Calculated properties

* RaIr2Si2 [I4/mmm, #139], (001) facet: r2SCAN meta-GGA surface energy σ 0.78 J/m2
* BaBe2Ge2 [I4/mmm, #139], (103) facet: GGA-PBE surface energy σ 0.50 J/m2
* BaLaY2In4 [P4/mmm, #123], (001) facet: GGA-PBE surface energy σ 0.59 J/m2
* Ac2PtGe [Amm2, #38], (001) facet: r2SCAN meta-GGA surface energy σ 0.62 J/m2
* La2Ir3Pt [R-3m, #166], (0001) facet: r2SCAN meta-GGA surface energy σ 1.57 J/m2
* Os2AlB2 [I4/mmm, #139], (105) facet: GGA-PBE surface energy σ 2.66 J/m2
* ScGa [Cmcm], (010) surface: GGA-PBE surface energy σ 0.92 J/m2
* V2AlC MAX phase [P63/mmc, #194], (0001) facet: r2SCAN+rVV10 surface energy σ 2.73 J/m2
* ZrAlSi [I41/amd, #141], (110) facet: r2SCAN meta-GGA surface energy σ 1.59 J/m2
* Mo2N [I41/amd], (101) surface: r2SCAN meta-GGA surface energy σ 2.31 J/m2
* barylite-1O (BaBe2Si2O7), (110) facet: r2SCAN meta-GGA surface energy σ 0.93 J/m2
* Co4P6N12S [I-43m], (211) surface: r2SCAN meta-GGA (remark: may be polar) surface energy σ 1.88 J/m2